Calculations on an O atom (bonded to 1 In, 1 Ga and 1 Zn; 3.88 Å from the defect) at an O vacancy holding one H (charge +1; as H on metal; the missing O was bonded to 1 In, 1 Ga and 1 Zn; nearest metals Zn at 1.8 Å, In at 2.0 Å, Ga at 2.8 Å, Zn at 3.0 Å and Zn at 3.3 Å) in low-density amorphous InGaZnO4 (5.24 g/cm³) with r2SCAN meta-GGA (remark: such values missed their lab check; a learned potential made the glass; the structure isn't a minimum in HSE06) yield a C_Q(¹⁷O) of 4.82 MHz and an electric field gradient asymmetry parameter of 0.69.